Calculated properties

Task: estimate the LDA result for h-YInO3 (remark: doubtful: it includes the strain energy of another functional's geometry).
Answer: formation energy -3.1 eV/atom

Q: What does WC give for TiTa3W2N6 [P3m1, No. 156]?
A: The formation energy is -1.0 eV/atom.

Q: What does HSE06 give for KNaPdS2 [Cmc21, No. 36] (remark: doubtful: it includes the strain energy of another functional's geometry)?
A: The formation energy is -1.0 eV/atom.

Task: estimate the LDA result for Y3PdAl3Si2 [P-62m, No. 189] (remark: doubtful: it includes the strain energy of another functional's geometry).
Answer: formation energy -0.9 eV/atom

Q: What does SevenNet-l3i5 (machine-learned potential) give for a nanosheet of Sc4C2F3 [P-3m1, No. 164] (1 layer) (remark: doubtful: it includes the strain energy of another functional's geometry)?
A: The formation energy is -2.1 eV/atom.

Q: What does PBEsol give for TiRh6Al5 [Cmmm, No. 65]?
A: The formation energy is -1.1 eV/atom.

Q: What does optB88-vdW give for HfZrIr4 [F-43m, No. 216]?
A: The formation energy is -0.7 eV/atom.

Q: What does r2SCAN give for Y3Sc3In2N8 [P2/m, No. 10]?
A: The formation energy is -1.5 eV/atom.

Task: estimate the optB88-vdW result for Rb2WClI4Br [I4mm, No. 107] (remark: doubtful: it includes the strain energy of another functional's geometry).
Answer: formation energy -1.2 eV/atom

Task: estimate the r2SCAN result for Sn4Cd2Te5S [Cmmm].
Answer: formation energy -0.3 eV/atom

Task: estimate the r²SCAN+SOC result for HfTi2Se [Cmcm, No. 63] (remark: doubtful: it includes the strain energy of another functional's geometry).
Answer: formation energy -0.7 eV/atom

Task: estimate the HSE06 result for UPdIn [P-62m] (remark: doubtful: it includes the strain energy of another functional's geometry).
Answer: formation energy -0.7 eV/atom

Task: estimate the PBEsol result for CaCu3SiGe3O12 [R-3, No. 148].
Answer: formation energy -1.7 eV/atom

Q: What does PET-OMat-S (machine-learned potential) give for BaMg5Pt2 [Immm]?
A: The formation energy is -0.6 eV/atom.

Task: estimate the PBEsol result for Ag2HgSiSe4 [Pmn21, No. 31].
Answer: formation energy -0.2 eV/atom

Q: What does HSE06 give for AgIn4AlTe8 [P-42m]?
A: The formation energy is -0.5 eV/atom.

Task: estimate the MACE-MPA-0 (machine-learned potential) result for Fe8Ga [I4/mmm].
Answer: formation energy 0.0 eV/atom

Q: What does BEEF-vdW give for VMoSi [P-62m, No. 189]?
A: The formation energy is -0.4 eV/atom.

Task: estimate the HSE06 result for Cd4ZnTe5 [Cm, No. 8].
Answer: formation energy -0.6 eV/atom

Q: What does PBEsol give for LaZnGa3 [P21/m, No. 11]?
A: The formation energy is -0.5 eV/atom.

Q: What does r2SCAN give for CoS2Cl2 [C2/m]?
A: The formation energy is -0.6 eV/atom.

Task: estimate the MS0 result for AuAg2 [Immm, No. 71] (remark: doubtful: it includes the strain energy of another functional's geometry).
Answer: formation energy -0.1 eV/atom

Q: What does PBEsol give for InGaTe3 [P21/c, No. 14]?
A: The formation energy is -0.2 eV/atom.

Task: estimate the r2SCAN result for PdPt2Zn2O8 [C2, No. 5].
Answer: formation energy -0.9 eV/atom